Simulation summary

[HSE06+D3(BJ)] near-interface hydrogen interstitial in a-HfO2/ML-WSe2, site 0.3 Å deep in the WSe2 monolayer from interface 1, bound to 1 O (charge +1) or to 1 Hf (charge -1) (remark: one site in one model; this method missed its lab check): isotropic H-1 hyperfine coupling of the atom with the most spin (charge state 0) = 560.0 MHz
[HSE06 ΔSCF on r2SCAN+rVV10 geometries] ZnO(0001) (wurtzite, hydroxylated, 5.6 bridging OH/nm²), surface Zn atom (bonded to 4 O; 1.3 Å below the adsorbate-free surface's top heavy atom; one of 2 alike) beside reacted HCl (split into Cl (on Zn) and H (on O)), surface coverage 0.92 nm⁻² (remark: its lab check passed, but had no case like this; the slab has an unscreened polarization field; the slab's own field lowers the top's lines by roughly 0.2 eV against the substrate's; other products may be lower): core-level Zn 2p3/2 binding-energy shift (relative to the substrate's own line) = 0.58 eV